Computed values

Within r2SCAN, RuIr3Ga4 in I4/mmm is found to have an occupation n_4d per Ru atom of 7.5, an E_F-referenced center of mass of the occupied Ru 4d partial DOS of -2.47 eV, an occupation n_5d per Ir atom of 8.1, an E_F-referenced center of mass of the occupied Ir 5d partial DOS of -3.35 eV, an occupation n_4s per Ga atom of 1.0 and an E_F-referenced center of mass of the occupied Ga 4s partial DOS of -8.35 eV.